First-principles data

Formula  Symmetry  measured  Method  Result
lanthanum mercury iodide (LaHg2I3)  Cmcm  -  r²SCAN+rVV10, averaged at 300 K  avg. mh* 0.28 mₑ
LiGe2N3  Cmc21  -  r²SCAN, averaged at 300 K  avg. mh* 2.27 mₑ
Cs2TlScCl6  Fm-3m  -  r²SCAN, averaged at 300 K  avg. mh* 0.837 mₑ
lead selenide (PbSe)  Cmcm  PbSe (Fm-3m): hole mass = 0.34 m_e (weighted average)  r²SCAN+rVV10, averaged at 300 K  avg. mh* 0.23 mₑ
InSeI  Pnma  -  a calculation of effective masses (r²SCAN on HSE06+D3's structure, without spin-orbit coupling)  avg. mh* 1.01 mₑ; electron DOS mass 0.21 mₑ; electron effective mass in the lightest direction 0.22 mₑ; effective electron mass mn* in the direction of largest mass 0.24 mₑ; energy separation to the next conduction band at the CBM 0.48 eV; hole density-of-states effective mass 2.75 mₑ
PdSeBr2  P-1  -  r²SCAN+rVV10, averaged at 300 K  avg. mh* 1.28 mₑ
MgSb2O4  P21/c  -  r²SCAN, averaged at 300 K  avg. mh* 2.07 mₑ
InOI  Pmmn  -  a calculation of effective masses (r²SCAN on HSE06+D3's structure, without spin-orbit coupling)  avg. mh* 0.93 mₑ; electron DOS mass 0.23 mₑ; electron effective mass in the lightest direction 0.21 mₑ; effective electron mass mn* in the direction of largest mass 0.29 mₑ; energy separation to the next conduction band at the CBM 2.21 eV; hole density-of-states effective mass 3.38 mₑ
bismuth manganese telluride (Bi2Mn2Te5)  P-3m1  -  r²SCAN+rVV10, averaged at 300 K  avg. mh* 0.58 mₑ
potassium cadmium phosphide (KCd4P3)  R-3m  -  r²SCAN, averaged at 300 K  avg. mh* 0.48 mₑ
antifluorite Rb2O  Fm-3m  -  r²SCAN, averaged at 300 K  avg. mh* 4.31 mₑ
Cr2Se2ICl  Pmm2  -  r²SCAN+rVV10, averaged at 300 K  avg. mh* 0.47 mₑ
ZrSeS  P3m1  -  r²SCAN, averaged at 300 K  avg. mh* 0.41 mₑ
RbCrSCl  P4/nmm  -  r²SCAN+rVV10, averaged at 300 K  avg. mh* 5.84 mₑ
Tl2Ba2O5  Pnma  -  r²SCAN, averaged at 300 K  avg. mh* 0.64 mₑ
CdI2-type PtO2  -  -  r²SCAN+D4, averaged at 300 K  avg. mh* 2.66 mₑ
PbCN2  P21/m  -  r²SCAN+rVV10, averaged at 300 K  avg. mh* 0.65 mₑ
BaAg2Te2  P-3m1  -  r²SCAN+rVV10, averaged at 300 K  avg. mh* 0.42 mₑ
LiGaGe-type LiZnSb  -  -  a calculation of effective masses (r²SCAN on HSE06's structure, without spin-orbit coupling)  avg. mh* 0.21 mₑ; electron DOS mass 0.38 mₑ; electron effective mass in the lightest direction 0.15 mₑ; effective electron mass mn* in the direction of largest mass 1.06 mₑ; energy separation to the next conduction band at the CBM 0.50 eV; hole density-of-states effective mass 0.44 mₑ
CaGeTe2  R-3m  -  r²SCAN+rVV10, averaged at 300 K  avg. mh* 0.84 mₑ
lithium magnesium gallium oxide (LiMg3GaO5)  Cm  -  a calculation of effective masses (r²SCAN on HSE06's structure, without spin-orbit coupling)  avg. mh* 2.72 mₑ; electron DOS mass 0.40 mₑ; electron effective mass in the lightest direction 0.39 mₑ; effective electron mass mn* in the direction of largest mass 0.43 mₑ; energy separation to the next conduction band at the CBM 4.88 eV; hole density-of-states effective mass 14.48 mₑ
defect chalcopyrite HgGa2Se4  -  -  r²SCAN, averaged at 300 K  avg. mh* 0.83 mₑ
InCl  Cmcm  -  r²SCAN+rVV10, averaged at 300 K  avg. mh* 0.36 mₑ
ZnAl2GeO6  R3  -  r²SCAN, averaged at 300 K  avg. mh* 2.43 mₑ
HfNI  Pmmn  -  a calculation of effective masses (r²SCAN on HSE06+D3's structure, without spin-orbit coupling)  avg. mh* 0.40 mₑ; electron DOS mass 1.24 mₑ; electron effective mass in the lightest direction 0.29 mₑ; energy separation to the next conduction band at the CBM 1.65 eV; hole density-of-states effective mass 0.61 mₑ; effective hole mass mh* along the direction of smallest mass 0.17 mₑ
indium gallium oxide (InGaO3)  R3m  -  a calculation of effective masses (r²SCAN on HSE06's structure, without spin-orbit coupling)  avg. mh* 2.23 mₑ; electron DOS mass 0.22 mₑ; electron effective mass in the lightest direction 0.22 mₑ; effective electron mass mn* in the direction of largest mass 0.23 mₑ; energy separation to the next conduction band at the CBM 4.14 eV; hole density-of-states effective mass 10.27 mₑ
AgCuI2  P-4m2  -  r²SCAN+D4, averaged at 300 K  avg. mh* 1.26 mₑ
Zn2InSbO6  R3  -  r²SCAN, averaged at 300 K  avg. mh* 4.15 mₑ
lanthanum indium iodide (LaIn2I5)  P21/m  -  r²SCAN+rVV10, averaged at 300 K  avg. mh* 0.50 mₑ
bismuth tin oxide (Bi12SnO20)  I23  -  r²SCAN, averaged at 300 K  avg. mh* 1.35 mₑ
thallium lead tantalum oxide (TlPb2Ta3O10)  P4/mmm  -  r²SCAN, averaged at 300 K  avg. mh* 0.71 mₑ
cesium manganese tin chloride (Cs2MnSnCl6)  P4/mbm  -  r²SCAN+rVV10, averaged at 300 K  avg. mh* 0.34 mₑ